Computed values

The reaction O-H* + Zr(MeCp)2Me(OMe) → O-Zr(MeCp)2(OMe)* + CH4 (first ligand exchange) on hydroxylated monoclinic ZrO2(-111), with 4.5 bridging OH per nm² (1.33 nm² cell) was studied in r2SCAN+rVV10, where its length of the newly formed Zr–O bond in the product equals 1.91 Å.
Within r²SCAN, a nitrogen–vacancy defect pair (NO–VGa) in monoclinic gallium(III) oxide (on the Ga site with 4 O neighbours at a mean 1.84 Å and the O site with 3 Ga neighbours at a mean 1.87 Å, net spin 0 μB at charge +2 and 1 μB at charge +1) (remark: one charge is never the lowest (negative U); the same atoms are lower as another defect; it has rearranged away from the named sites; the host also self-traps holes; such barriers missed their lab check, and real ones can be far lower) is found to have a classical barrier to hole trapping by the defect in charge state +1, from configuration-coordinate curves of 0.01 eV.
An O atom (bonded to 1 In and 2 Ga; 3.99 Å from the defect) at interstitial H (charge -1; as a hydroxyl; nearest metals Zn at 2.5 Å, Ga at 2.5 Å, Ga at 2.6 Å, Zn at 2.9 Å and Ga at 3.1 Å) in amorphous phase of In-Ga-Zn-O with 1:2:1 cation stoichiometry was studied in LAK on r2SCAN geometries (remark: such values missed their lab check; a learned potential made the glass; it may ionize in a larger cell; metals trap two of the electrons, and in HSE06 such forms are almost never as stable as charge +1; includes a lasting rearrangement of the glass), where its C_Q(¹⁷O) equals -4.42 MHz.
A surface Ta atom (bonded to 5 N, and to 2 C of the adsorbate; 0.6 Å below the adsorbate-free surface's top heavy atom) beside intact adsorbed thiophene on clean, distorted cubic TaN(100) surface (coverage 0.65 per nm²) was studied in RPBE ΔSCF on r2SCAN+rVV10 geometries (remark: its lab check passed, but had no case like this; the thin slab distorts; the surface is metastable, as it has a lower form; the slab is probably too thin, so it may be 0.4 eV off; its calibration, in a metal, may not carry over), where its BE(Ta 4f7/2) relative to the Fermi edge with single-line experimental calibration equals 23.80 eV.
Within HSE, zinc atom replacing hafnium in a free-standing 1T-HfS₂ monolayer (remark: one charge is never the lowest in HSE06 (negative U); such values missed their lab check) is found to have an acceptor level (0/-1) above E_v of 1.50 eV, an acceptor level (0/-1) below E_c of 0.69 eV, a (0/-1) charge transition level relative to the vacuum level of -5.56 eV, a double acceptor level (-1/-2) above E_v of 0.85 eV, a double acceptor level (-1/-2) below E_c of 1.33 eV and a (-1/-2) charge transition level relative to the vacuum level of -6.20 eV.
Within HSE06 on r2SCAN geometries, an In atom (neighbours O at 2.00, 2.13, 2.15, 2.17 and 2.17 Å; nearest metal Zn at 2.98 Å; 4.38 Å from the defect) at an O vacancy holding one H (charge 0; as H on metal; the missing O was bonded to 3 In; nearest metals In at 2.1 Å, In at 2.2 Å, In at 2.8 Å, In at 2.9 Å and In at 3.5 Å) in a-InZnO (In:Zn = 2:1) (remark: a learned potential made the glass; the structure isn't a minimum in HSE06; this form is never the stable one in HSE06) is found to have a s-orbital spin population in the atom's PAW sphere of -0.001 electrons, an atomic p spin population (PAW sphere) of -0.001 electrons and a d-orbital spin population in the atom's PAW sphere of 0.000 electrons.
A Ga atom (bonded to 4 O at 1.83 to 1.91 Å) (the lower in coupling of 2 such) in a-InGaO (In:Ga = 1:5) (defect-free, quenched sample 5) was studied in r2SCAN with semicore states (remark: such values missed their lab check; a learned potential made the glass), where its ⁷¹Ga C_Q equals -17.9 MHz.
Within ωB97M-V/C-PCM//B3LYP-D4, water-induced Si–O bond scission in aqueous Si(OH)₂F-OSi(OH)₃ (a molecular model of SiO₂) (1 further explicit water, in pure water, associative path) (remark: this method missed its lab check) is found to have a Gibbs energy of activation at 25 °C taken as the largest increase from the reactants or any preceding minimum of 79.5 kJ mol⁻¹ and a log10 of the per-bond transition state theory rate in s⁻¹ at 25 °C in pure H2O of -1.1.
the reaction SiCH3* → CH3* + Si* on Sc/Si-terminated ScSi(010) (axes c < a < b) was studied in rev-vdW-DF2, where its d_TS(C-Si), breaking bond equals 2.83 Å, its ν‡ (magnitude of the imaginary frequency, fixed slab) equals 197 cm⁻¹, its Bader charge on the adsorbate in the transition state (net) equals -1.14 e and its ZPE correction to the forward barrier equals -0.08 eV.
Within r²SCAN, oxygen vacancy (V_O) in the vicinity of the Al₂SiO₅/GaN(0001) interface (1.1 Å into the amorphous Al2SiO5 from interface 2, the N face, (000-1), of GaN against Al2SiO5, total charge 0, reaction: among the atoms of the O vacancy + H2, a step that breaks Al-Si and H-H and forms Al-H, Al-H, Al-H, O-Si and Si-H) (remark: one path at one site in one model; a more direct path may be much lower; not checked against measurements) is found to have an energy barrier from the initial state to the transition state of 1.83 eV and a reverse reaction barrier of 2.03 eV.
Within RPBE//r2SCAN+rVV10, the etch step *NbO + *F → NbOF(g) (the Nb is an adatom, and takes F from the terrace) on Nb(110) with 0.8 F per nm² on its terrace (1.23 nm² cell) (remark: not checked against measurements; the open-shell product is less sure) is found to have a desorption energy of the gaseous reaction product of 4.07 eV.
intermediate 1 for H₃O⁺-assisted hydrolytic cleavage of the Si-N bond of Si(NH₂)₂(OH)-NHSiH₃ (Si₃N₄ model cluster) in aqueous solution (2 further explicit waters, etchant at 1 mol/L, associative path; at this point: adduct) was studied in B3LYP-D4/C-PCM, where its internuclear distance of the scissile Si–N bond to the leaving group equals 1.724 Å.
Within r2SCAN+rVV10//rev-vdW-DF2, the reaction Rh(MeCp)* + H* → Rh* + MeCpH* on Rh(100) (MeCpH: 1-methylcyclopentadiene) (remark: the same calculation in rev-vdW-DF2 missed its lab check; a ligand is bound by another atom than usual; an adsorbate's ring lies on the surface, and has nearly left its metal; the saddle is only one stage's, and another may be higher; the barrier may be far too high, as the path may not begin at the reactant's lowest pose; DFT didn't follow the whole path) is found to have a ΔE‡ from the separately adsorbed reactants of 1.56 eV.
Within GGA-PBEsol, the band of the symmetric C-H stretch of CH3 bonded to Al (2 modes per cell) at the reacting site before the step O-H* + O-AlMe2* → (O)2AlMe* + CH4 (earlier: AlMe3 monomer binds at O-H and loses Me as CH4) on a-InGaZnO₄ (6.9 OH/nm²) (1.2 nm² cell) (remark: not checked against measurements; one small patch, and a learned potential made the glass) is found to have a per-cell infrared absorption intensity for light polarized normal to the surface of 4.1 km/mol.
Within optB88-vdW//rev-vdW-DF2, the reaction Si3H8* → SiH3SiHSiH3* + H* on Co/Si-terminated CoSi(100) precovered with 1.9 (EtCp) per nm² (1.56 nm² cell) (remark: the same calculation in rev-vdW-DF2 missed its lab check on clean surfaces' barriers; the barrier may be too high, as the path starts above the reactants' lowest state; the clean surface's cell may differ in width; the clean surface's value is doubtful) is found to have a ΔΔE_TS (covered − clean, each vs. gas phase) of 0.76 eV.
Within transition-state theory on RPBE//r2SCAN+rVV10, the reaction NH3(g) + H* → NH2* + H2(g) (exchange with a surface group; the molecule's H atom bonds to the surface group's H atom, and the rest of the molecule stays on the surface) at a surface In atom on otherwise clean InN(10-10) (1.61 nm² cell) (remark: not checked against measurements; a lower path may exist) is found to have a log10(rate/s⁻¹) per free site from the gas at 1 Torr, 400 °C of -1.6, a log10(rate/s⁻¹) per free site from the gas at 1 Torr, 550 °C of -0.7, a log10(rate/s⁻¹) per free site from the gas at 1 Torr, 700 °C of -0.1, a log10 of the rate constant in s⁻¹ from the adsorbed state at 400 °C of 2.8, a log10 of the rate constant in s⁻¹ from the adsorbed state at 550 °C of 4.8 and a log10 of the rate constant in s⁻¹ from the adsorbed state at 700 °C of 6.2.
Co diffusion along the coincidence interface of Cu(111) with Al-terminated α-Al2O3(0001) (matched at 13:4 surface cells, rotated by 13.9°, Al2O3 strained by -4.2% and -4.2%) was studied in GGA-PBEsol (remark: the same calculation in r2SCAN missed its lab check; an idealized interface; the cell's two interfaces act on each other across the thin layer), where its E_m of the Co–vacancy complex on Cu sites, ∥ [1̄01] equals 1.79 eV, its E_m of the Co–vacancy complex on Cu sites, ∥ [12̄1] equals 1.79 eV, its E_m^[1̄01] (Co interstitial/interstitialcy) equals 1.35 eV and its E_m^[12̄1] (Co interstitial/interstitialcy) equals 1.35 eV.
Within rev-vdW-DF2, an ordered monolayer of the phosphonic acid C10H6F17O3P (R-PO(OH)2 → RPO3H* + ½ H2, R = 1H,1H,2H,2H-perfluorodecyl) on clean Co(0001) (3.17 molecules per nm², 1 per cell) (remark: this kind of calculation missed its lab check; such changes were mostly too negative) is found to have a work function change upon coating of 0.00 eV.
Within r2SCAN ΔSCF on r2SCAN+rVV10 geometries, a C atom (bonded to O and W, and to N of the surface; C-O 1.29 Å, C-W 2.20 Å, C-surface N 1.44 Å) of intact adsorbed W(CO)6 on bare AlN(101̄0) surface (coverage 1.08 per nm²) (remark: its lab check passed, but had no case like this; at best metastable, as a reacted form is lower; a bond of the surface opens; less sure, as electrons probably drifted into a level that the hole pulls down) is found to have an E_B(C 1s) (adsorbate-free surface E_vac = 0, calibrated to one experimental line) of 291.20 eV.
Within r2SCAN on HSE06 geometries, an aluminum–zirconium defect pair (AlHf–ZrHf) in m-hafnia (charge 0, spin 1/2, about C1 symmetry, nucleus: O with 1 Al at 2.12 Å and 2 Hf at 2.29 Å, with the most spin) (remark: a lower, rearranged state exists; in a test radical the isotropic part was over 25% off the all-electron value) is found to have a ¹⁷O Fermi contact term of -95.1 MHz and an electron–nuclear dipolar coupling constant T for ¹⁷O (A∥ = A_iso + 2T) of -116 MHz.
Within ωB97M-V//ωB97X-D3(BJ), the vapor-phase oxidative insertion of the acetylacetonate complex Rh(acac) into HF yielding RhH(acac)F (acac: acetylacetonate) (remark: this method missed its lab check on transition metals' reaction enthalpies; a ground state's spin is unsure) is found to have a 298 K reaction enthalpy of -76.9 kJ mol⁻¹, a reaction Gibbs energy Δ_rG at 100 °C and 1 bar of -20.9 kJ mol⁻¹, a reaction Gibbs energy Δ_rG at 200 °C and 1 bar of -5.7 kJ mol⁻¹, a reaction Gibbs energy Δ_rG at 300 °C and 1 bar of 9.4 kJ mol⁻¹ and a reaction Gibbs energy Δ_rG at 400 °C and 1 bar of 24.4 kJ mol⁻¹.
Within LC-ωPBE-D3(BJ)/SMD//B3LYP-D4, the aqueous cleavage of the Si-O bond of Si(OH)2-O in the ring Si(OH)2O(Si(OH)2O)3 (a cluster model of SiO2) by water (helped by H3PO4) (3 further explicit waters, etchant at 1 mol/L, associative path) (remark: this method missed its lab check) is found to have a ΔG of the product complex vs. separated reactants (25 °C) of 13.7 kJ mol⁻¹.
Within RPBE//rev-vdW-DF2, the reaction Si3H8* → SiH3SiH2* + SiH3* on Si-terminated CoSi2(111) precovered with 2.7 Me-amd per nm² (1.49 nm² cell, Me-amd: N,N'-dimethylacetamidinate) (remark: the layer has a lower arrangement that the search missed; the barrier may be too high, as the path starts above the reactants' lowest state; the layer rearranges into a higher form than its reference, and a lower one may exist) is found to have a transition-state level on the energy profile, with the gas-phase reactant as zero of 2.50 eV.
diffusion of the pair of substitutional Ta and a vacancy on Si sites along the (112)[1-10] symmetric tilt grain boundary in C11b WSi2 was studied in RPBE (remark: not checked against measurements), where its [111̄] migration barrier equals 4.77 eV.